Simulation summary

adsorbed Ag monomer on compressively strained Ir(111) (1.5%, biaxial) by r²SCAN+rVV10 → adatom–Ir bond length (shortest) at the most stable site 2.72 angstrom, adsorption height at the most stable site, measured from the clean surface's topmost atom 2.23 angstrom, net Bader charge at the lowest-energy adsorption site 0.26 e, absolute value of the Hirshfeld-projected spin moment on the adatom, most stable site 0.00 Bohr magnetons, E(hcp) − E(fcc) 0.034 eV